Computed values

| Crystal | Symmetry | Theory | a-axis thermal pressure coefficient at room temperature [MPa/K] | Compressive thermal stress along b per unit temperature rise in a fixed cell at room temperature [MPa/K] | Compressive thermal stress along c per unit temperature rise in a fixed cell at room temperature [MPa/K] |
|---|---|---|---|---|---|
| MgZnSe₂ | P4̄m2 | r2SCAN+rVV10 | 1.1 | 1.1 | 1.0 |
| Ba3Lu4O9 | R3 | r2SCAN | 3.1 | 3.1 | 3.4 |
| Bi2SiO5 | Cmc21 | r2SCAN | 1.6 | 1.7 | 0.55 |
| MnFe2Sn3 | Cmmm | r2SCAN | 3.9 | 3.8 | 3.5 |
| Cr₂(CN₂)₃ | R3̄c | r2SCAN | 1.3 | 1.3 | 0.13 |
| MgTi2O4 | I41/a | r2SCAN+U | 2.6 | 2.6 | 2.4 |
| Cu2FeSiS4 | Pmn21 | r2SCAN | 2.0 | 2.3 | 2.1 |
| Ag2AlBS4 | I-4 | r2SCAN | 2.3 | 2.3 | 1.3 |
| Mn₃Pt | P4̄m2 | r2SCAN | 4.5 | 4.5 | 4.9 |
| SrV₃O₇ | Pnma | r2SCAN+U | 0.63 | 1.4 | 0.49 |
| CoCrO₄ | Cmcm | r2SCAN+U | 2.7 | 1.9 | 2.2 |
| MoRu₃ | P6̄m2 | r2SCAN | 6.3 | 6.3 | 7.5 |